Q: What does ωB97M-V//r2SCAN+rVV10 give for the reaction O-Ti(OiPr)3* + H2O → O-Ti(OH)(OiPr)2* + iPrOH (co-reactant's ligand exchange; following O-H* + Ti(OiPr)4 → O-Ti(OiPr)3* + iPrOH; the grafted Ti is bonded to one O and one OH of the surface) on amorphous InGaZnO₄ with 6.9 OH/nm² (surface supercell of 1.16 nm²) (remark: r2SCAN+rVV10 missed its lab check on barriers; one patch of a glass that a learned potential made)?
A: The activation barrier (from the adsorbed state) is 1.04 eV, the transition-state energy (relative to the separated reactants) is 0.11 eV, the reverse barrier (from the adsorbed products) is 0.53 eV and the overall barrier (largest rise from any state to a later one, desorption included) is 1.07 eV.

Q: What does r2SCAN+rVV10 give for the reaction C4H9S* + H2O → BuSH + OH* at a full inhibitor layer of butanethiol (bound by BuSH + OH* → C4H9S* + H2O; 5.6 per nm²) on OH-covered Cu₂O(100) (5.6 bridging OH per nm²), a model for native Cu oxide (supercell area of 1.43 nm²) (remark: this method missed its lab check on layers' densities and losses)?
A: The activation barrier (from the adsorbed state) is 1.91 eV, the transition-state energy (relative to the separated reactants) is 1.75 eV and the reaction energy (from the separated reactants to the separated products) is 1.35 eV.

Task: estimate the HSE06-D3(BJ)//r2SCAN+rVV10 result for the reaction O-H* + ZrCl4 → O-ZrCl3* + HCl (first ligand exchange) on hydroxylated α-Al₂O₃(0001) with 15.3 bridging OH/nm² (surface supercell of 1.37 nm²) (remark: r2SCAN+rVV10 missed its lab check on barriers).
Answer: activation barrier (from the adsorbed state) 1.20 eV and transition-state energy (relative to the separated reactants) -1.77 eV

Task: estimate the RPBE//r2SCAN+rVV10 result for the etch step *Cu + *Cl → CuCl(g) (the Cu is an adatom, and takes Cl from the terrace) on Cu(111) with a terrace Cl density of 1.1 per nm² (cell area 0.88 nm²) (remark: not checked against measurements; a higher saddle may lie on the way).
Answer: activation barrier 0.08 eV, reverse barrier (from the adsorbed products) 0.26 eV and overall barrier (largest rise from any state to a later one, desorption included) 1.62 eV

Q: What does RPBE//r2SCAN+rVV10 give for the etch step (*O)4Si + HF(g) + HF(g) → (*O)3SiF + *OH + HF(g) (HF breaking the Si-O back bond, with a second HF as the proton's relay) on bare α-quartz SiO2(0001), closed by siloxane bridges (in-plane cell area of 1.44 nm²) (remark: r2SCAN+rVV10 missed its lab check on barriers; a higher saddle may lie on the way; a lower path may exist)?
A: The activation barrier (from the adsorbed state) is 3.84 eV, the transition-state energy (relative to the separated reactants) is 3.66 eV and the reverse barrier (from the adsorbed products) is 3.47 eV.

Q: What does r2SCAN+rVV10 give for the reaction C2H4(g) → C2H4* (addition to dangling bonds; one C atom bonds to the bare site) at a bare Si atom on 4H-SiC(0001), otherwise H-terminated (co-adsorbed H on an adjacent Si, slab supercell with 0.98 nm² surface area per side) (remark: this method missed its lab check on barriers; no saddle was found)?
A: The activation barrier (from the start of the path) is 0.00 eV.

Q: What does rev-vdW-DF2//r2SCAN+rVV10 give for the etch step (*Si)(*SiH)SiCl2 + HCl(g) → (*Si)SiCl3 + *SiH2 (HCl breaking the Si-Si chain bond; once the site has reacted with 1 HCl) on H-covered Si(110) with one adatom bound to each topmost Si (in-plane cell area of 1.25 nm²) (remark: r2SCAN+rVV10 missed its lab check on barriers)?
A: The activation barrier (from the adsorbed state) is 1.52 eV, the transition-state energy (relative to the separated reactants) is 1.31 eV and the reverse barrier is 0.89 eV.

Q: What does rev-vdW-DF2//r2SCAN+rVV10 give for the reaction H2 → H* + H* (dissociative adsorption) on bare Mo(110) facet (surface supercell of 1.12 nm²) (remark: r2SCAN+rVV10 missed its lab check on barriers)?
A: The activation barrier (from the adsorbed state) is 0.06 eV, the transition-state energy (relative to the separated reactants) is -0.34 eV and the reverse barrier is 1.07 eV.

Task: estimate the HSE06-D3(BJ)//r2SCAN+rVV10 result for the reaction N-H* + AlMe2(OiPr) → N-AlMe(OiPr)* + CH4 (AlMe2(OiPr) = isopropoxodimethylaluminium) on a-Si₃N₄ with 4.3 NH₂/nm² and 4.3 NH/nm² (supercell area of 1.16 nm²) (remark: r2SCAN+rVV10 missed its lab check on barriers; its edge-sharing tetrahedra may be unusually reactive; one patch of a glass that a learned potential made; the slab has a lower form).
Answer: activation barrier (from the adsorbed state) 1.34 eV and transition-state energy (relative to the separated reactants) -0.77 eV

Task: estimate the RPBE//r2SCAN+rVV10 result for the etch step (*Ge)2(*GeH)GeH + H2(g) → (*Ge)2GeH2 + *GeH2 (H2 breaking the Ge-Ge dimer bond) on Ge(100)-(2×1), with one H on each dimer atom (1.28 nm² cell) (remark: r2SCAN+rVV10 missed its lab check on barriers).
Answer: activation barrier (from the adsorbed state) 2.02 eV, transition-state energy (relative to the separated reactants) 2.02 eV and reverse barrier 1.75 eV

Q: What does rev-vdW-DF2//r2SCAN+rVV10 give for the reaction O-H* + Hf(NMe2)4 → O-Hf(NMe2)3* + HNMe2 (Hf(NMe2)4 = tetrakis(dimethylamido)hafnium) on Ru(0001) surface covered by disordered RuO₂ with 3.8 OH/nm² (Ru native-oxide model) (supercell area of 1.57 nm²) (remark: r2SCAN+rVV10 missed its lab check on barriers; a structure isn't fully relaxed; includes a change of the surface's moments; includes a rearrangement of the surface; its electronic state is in doubt; one patch of a glass that a learned potential made)?
A: The activation barrier (from the adsorbed state) is 0.22 eV.

Task: estimate the rev-vdW-DF2 on r2SCAN+rVV10 geometries result for the reaction Si-O + HF → Si-F + H-O of one molecule with one Si-O bond in glassy phosphosilicate network of composition Si₃₂P₄O₇₄ with 0.125 P atoms per Si (at the bond site of the lowest-energy saddle point identified) (remark: barely checked against measurements; the glass is a bond-switching model; probably about 0.2 eV too low, to judge by coupled cluster on molecules; the molecule may have easier ways to react).
Answer: activation barrier (from the molecule's lowest state beside the bond) 0.86 eV

Q: What does rev-vdW-DF2//r2SCAN+rVV10 give for the etch step *TiF2 + *O + HF(g) + HF(g) → *TiF2-F + *O-H + HF(g) (HF splitting its H-F bond over TiF2 and O, with a second HF as the proton's relay) on fluorinated anatase TiO2(101), with 5.2 terminal F and 5.2 bridging F per nm² (1.16 nm² cell) (remark: not checked against measurements)?
A: The activation barrier (from the adsorbed state) is 1.22 eV, the transition-state energy (relative to the separated reactants) is 0.65 eV and the reverse barrier (from the adsorbed products) is 0.39 eV.

Q: What does HSE06-D3(BJ)//r2SCAN+rVV10 give for the etch step Br2(g) → Br (on 1 Al and 1 N) + Br (on 1 Al) (Br2 breaking its Br-Br bond) on clean (10-10) facet of AlN (in-plane cell area of 0.93 nm²) (remark: not checked against measurements; a lower path may exist)?
A: The activation barrier (from the adsorbed state) is 0.05 eV, the transition-state energy (relative to the separated reactants) is -1.55 eV and the reverse barrier is 1.30 eV.

Task: estimate the r2SCAN+rVV10 result for the reaction CH3* + H* → CH4(g) (recombinative desorption) at two bonded surface atoms (Ga-CH3 and N-H) on otherwise clean GaN(10-10) at ε∥ = +3.0% (surface supercell of 1.40 nm²) (remark: this method missed its lab check on barriers).
Answer: activation barrier 2.33 eV and reverse barrier (from the adsorbed products) 0.99 eV

Q: What does RPBE//r2SCAN+rVV10 give for the reaction SiHCl3(g) → SiHCl2* + Cl* (dissociative adsorption) at neighbouring atoms of two dimers in one row (bare Ge and bare Ge) on otherwise H-covered Si(001)-2×1 (2.36 nm² cell) (remark: r2SCAN+rVV10 missed its lab check on barriers)?
A: The activation barrier (from the adsorbed state) is 0.28 eV, the transition-state energy (relative to the separated reactants) is 0.53 eV, the reverse barrier is 1.65 eV and the overall barrier (largest rise from any state to a later one) is 0.53 eV.

Task: estimate the rev-vdW-DF2//r2SCAN+rVV10 result for the reaction C6H11* + H2O → C6H12O + H* at a full inhibitor layer of 3-hexyne (bound by hexyne + H* → C6H11*; 3.0 per nm²) on hydroxylated monoclinic ZrO₂(-111) with 4.5 bridging OH nm⁻² (supercell area of 1.33 nm²) (remark: r2SCAN+rVV10 missed its lab check on layers' densities and losses; a higher saddle may lie on the way).
Answer: activation barrier (from the adsorbed state) 2.63 eV and transition-state energy (relative to the separated reactants) 1.52 eV

Task: estimate the HSE06-D3(BJ)//r2SCAN+rVV10 result for the reaction O-H* + SiMe3(NMe2) → O-SiMe3* + HNMe2 (SiMe3(NMe2) = (dimethylamino)trimethylsilane) on (-111) facet of monoclinic HfO₂ bearing 2.3 terminal and 2.3 bridging hydroxyl (OH) groups per square nanometer (supercell area of 1.31 nm²) (remark: r2SCAN+rVV10 missed its lab check on barriers; the adsorbed and transition states count from slightly different forms of the surface; the reference surface relaxed to a lower form).
Answer: activation barrier (from the adsorbed state) 0.77 eV

Q: What does ωB97M-V//r2SCAN+rVV10 give for the reaction O-H* + HfCpCl3 → O-Hf(C5H5)Cl2* + HCl (HfCpCl3 = trichloro(cyclopentadienyl)hafnium) on amorphous Ta₂O₅ with 4.7 OH/nm² (supercell area of 1.27 nm²) (remark: r2SCAN+rVV10 missed its lab check on barriers; includes a surface proton's move; one patch of a glass that a learned potential made; other bonds change too; the slab has a lower form)?
A: The activation barrier (from the adsorbed state) is 1.06 eV.

Q: What does PBE0-D3(BJ) on r2SCAN+rVV10 geometries give for the reaction Si-O + NH3 → Si-NH2 + H-O of one molecule with one Si-O bond in amorphous Si2N2O (mean over 3 typical bonds) (remark: barely checked against measurements; a learned potential made the glass; probably about 0.2 eV too low, to judge by coupled cluster on molecules; at some sites the attacked bond doesn't fully break; includes the molecule's move from another atom, where it may react more easily; at some sites a higher saddle may lie on the way)?
A: The activation barrier (from the molecule's lowest state beside the bond) is 3.01 eV.

Q: What does r2SCAN+rVV10 give for the reaction MoCl5 → MoCl4* + Cl* at a full inhibitor layer of butylphosphonic acid (bound by BuPO3H2 → PC4H10O3* + ½ H2; 5.4 per nm²) on W (110), bare (supercell area of 1.48 nm²) (remark: not checked against measurements; an unconfirmed saddle; the adsorbed precursor is ionized, so this holds only at about one per cell)?
A: The activation barrier (from the adsorbed state) is 1.06 eV.

Q: What does r2SCAN+rVV10 give for the reaction RuO4 → RuO4* (between the inhibitors) at a full inhibitor layer of ethanethiol (bound by EtSH → C2H5S* + ½ H2; 6.3 per nm²) on Ru (0001), bare (supercell area of 1.57 nm²) (remark: not checked against measurements; the adsorbed precursor is ionized, so this holds only at about one per cell; the inhibitors move aside, over an unknown barrier; the top may be a constrained point on the way into the layer)?
A: The activation barrier (from the adsorbed state) is 1.02 eV.